Formula, Functional, Remark, Result
the reaction CH2CHC* → CHCHC* + H* on Si-terminated TaSi2(10-12), optB88-vdW//rev-vdW-DF2, the same calculation in rev-vdW-DF2 missed its lab check; the surface itself rearranges, forward activation barrier from the adsorbed reactant 0.66 eV
reaction CH3C(C)CH2* + O* → CH3C(C)CH* + OH* on the W(110) surface, rev-vdW-DF2, not checked against measurements, "reaction energy relative to isolated adsorbed species, without coadsorbate interactions 0.73 eV"